compound & symmetry & system & theory & remark & result \\
\hline
Ir(PF3)4 adsorbed on Ir(111) precovered with 5.0 O per nm² & - & 1.61 nm² cell & RPBE//rev-vdW-DF2 & the same calculation in rev-vdW-DF2 missed its lab check on clean surfaces; a pose with a barely broken bond is lower; an adsorbed state may be short-lived & formation energy referenced to solid Ir and gas-phase HF, PH3 and H2 -2.97 eV; change in adsorption energy relative to the clean surface (positive = weaker binding) 1.35 eV \\
MoN & Pnma & Br migration by the interstitial mechanism, at rest Br takes a site of N and pushes that atom out, at the highest saddle for diffusion in three dimensions, Br next to 6 N and 4 Mo, host N/Mo displaced off the lattice sites & DFT (r2SCAN) & - & net Bader charge of bromine -0.27 e; volume of the Br atom's Bader basin 14.6 Å3 \\
amorphous-phase Ga2O3 & - & Ga atom (neighbours O at 1.85, 1.89 and 1.98 Å; nearest metal Ga at 3.14 Å; 2.42 Å from the defect) with the most spin in its sphere at an O vacancy with one H 3.4 Å away (charge 0; as H on metal; the missing O was bonded to 3 Ga; the metals nearest to the vacant site are Ga at 2.2 Å, Ga at 2.4 Å, Ga at 2.6 Å, Ga at 3.1 Å and Ga at 3.3 Å) & DFT (r2SCAN) & a learned potential made the glass; this form is never the stable one in HSE06 & atomic s spin population ρs in the PAW sphere 0.230 electrons; p-projected spin density integrated over the atomic PAW sphere 0.144 electrons; d spin density integrated over the atom's PAW sphere -0.004 electrons \\
α-cristobalite SiO2(101) surface with 4.9 single silanol groups per nm² & - & band of the symmetric N-C stretch of CH3 bonded to N (3 modes per cell) at the reacting site after the step Hf-O-H* + Hf(NMe2)4 → Hf-O-Hf(NMe2)3* + HNMe2 (earlier: HfCl4 binds at O-H and loses Cl as HCl, then H2O replaces the grafted group's Cl with OH, releasing HCl (three times)), 1.6 nm² cell & r2SCAN+rVV10 & not checked against measurements; the product may have lower forms & per-cell infrared absorption intensity for light polarized normal to the surface 130 km/mol \\
protolytic elimination of CH4 from Sn(CH3O)2(CH3)2 + CH3OH to form Sn(CH3O)3(CH3) in the gas phase & - & - & r2SCAN-D4//ωB97X-D3(BJ) & - & ΔH_rxn at 298 K -49.4 kJ/mol \\
the gas-phase protolysis AlH(CH3)2 + CH3SH → Al(CH3S)(CH3)2 + H2 & - & - & r2SCAN-D4//ωB97X-D3(BJ) & - & ΔH_rxn at 298 K -107.5 kJ/mol \\
rutile TiO2 & P42/mnm & Tc atom occupying a Ti lattice site (TcTi), charge -1, spin 1, about D2h symmetry, nucleus: O with 3 Ti at 1.93 to 1.99 Å, 5.39 Å from the atom with the most spin, mean of 4 alike & r2SCAN on HSE06 geometries & - & Voronoi spin population of the atom 0.002 electrons \\
the reaction cyclo[C(CH2CH3)CH2CH2CH2CH]* → cyclo[C(CH2CH3)CH2CH2CHCH]* + H* on Co/Si-terminated CoSi2(110) & - & - & harmonic transition-state theory on r2SCAN+rVV10//rev-vdW-DF2 & the same calculation in rev-vdW-DF2 missed its lab check on barriers & log10 k_fwd (s⁻¹) at 200 °C 6.7; log10 k_fwd (s⁻¹) at 300 °C 7.9; log10 k_fwd (s⁻¹) at 400 °C 8.6; log10 of the reverse reaction rate per site in s⁻¹ at unit coverages and 300 °C 9.0; common logarithm of the reaction probability per molecule striking the surface from the gas at 300 °C -0.1 \\
substitutional Co on the Al site at the Σ7(321)[-111] symmetric tilt grain boundary in CsCl-type RuAl & - & 1.0 solute atoms per nm² & DFT (PBEsol) & not checked against measurements & minimum E_seg with respect to an equivalent bulk RuAl site (negative if bound) -0.56 eV \\
Ta2C & P-3m1 & O interstitial (O(i)), another low site, O next to 6 Ta and 2 C, 2.17 Å from the nearest ideal Ta site & r2SCAN+rVV10 on rescaled r2SCAN geometries & not checked against measurements & energy relative to the most stable r2SCAN site (O with 4 Ta neighbors) excluding zero-point energy 0.04 eV \\
non-crystalline In–Ga–Zn oxide with [In]:[Ga]:[Zn] = 2:1:2 & - & O atom (bonded to 1 In, 1 Ga and 1 Zn; to 2 In, 1 Ga and 1 Zn without the defect; 2.79 Å from the defect) at an O vacancy holding one H (charge +1; as H on metal; the missing O was bonded to 2 In and 1 Zn; nearest metals In at 2.1 Å, Zn at 2.5 Å, Zn at 2.6 Å, In at 2.7 Å and Zn at 3.2 Å) & DFT (r2SCAN) & such values missed their lab check; a learned potential made the glass & ¹⁷O C_Q 4.81 MHz; asymmetry parameter η of the electric field gradient tensor 0.66 \\
monolayer of MoS2, then modified (S replaced by 2 O: 2.9 per nm²) & - & recoil ejection of MoO from the surface, kick along the outward normal to the group MoO as a whole, which has 1 Mo-S and 3 Mo-O bonds to the surface and whose Mo lies 1.53 Å below the highest atom, 1.40 nm² cell at 0 K, one trajectory after a recoil of 9.188 eV, the departing fragment being the kicked atoms with any ligands that hung on them, less any that have broken away & r2SCAN molecular dynamics & - & sphere-projected magnetic moment of the leaving fragment at 148.9 fs 2.46 μ_B; sphere-projected magnetic moment of the leaving fragment at 184.9 fs 2.54 μ_B; sphere-projected magnetic moment of the leaving fragment at 232.89 fs 2.54 μ_B; sphere-projected magnetic moment of the leaving fragment at 274.89 fs 2.56 μ_B \\
4H-SiC & P63mc & S on Si's site, 4H polytype, charge 0, Cs symmetry, further mode above the host's phonon bands: the highest of 2, largest on a C with 3 Si as neighbours & DFT (r2SCAN) & - & harmonic frequency ω 1012 cm⁻¹ \\
an N dangling bond (backed by two Si) with added H near the interface of Si3N4 on the polar faces of Al0.25Ga0.75N & - & 3.3 Å into the amorphous Si3N4 from interface 1, the metal face, (0001), of Al0.25Ga0.75N against Si3N4 & DFT (r2SCAN) & one site in one model; the defect moves or rebonds away from this site; a lower structure may be missing; not checked against measurements & H passivation (binding) energy vs. interstitial H at 5.7 Å depth in amorphous Si3N4, EF − EV = Eg/2 in Al0.25Ga0.75N, positive if bound 1.31 eV; EB for H relative to H_i 5.7 Å into a-Si3N4 (EF at Al0.25Ga0.75N CBM, EB > 0 bound) -0.73 eV \\
pristine Cu(100) & - & ordered monolayer of the phosphonic acid C11H26NO3P (R-PO(OH)2 → RPO3H* + ½ H2, R = 11-aminoundecyl), 5.26 molecules per nm², 2 per cell & optB88-vdW on rev-vdW-DF2 geometries & not checked against measurements; a proton has passed between the heads, so the equation gives their average form & average reaction energy per adsorbate (uncoated surface and gas as reference, negative = favourable) -3.21 eV \\
(CH3)2NNH2(ads) → CH3N(CH2)NH2(ads) + H(ads) on Mo(110) at an I precoverage of 5.3 nm⁻² & - & 1.12 nm² cell & RPBE//rev-vdW-DF2 & the barrier may be too high, as the path starts above the reactants' lowest state & transition-state destabilisation relative to the clean surface, both energies referenced to the gas (positive = less stable) 1.61 eV \\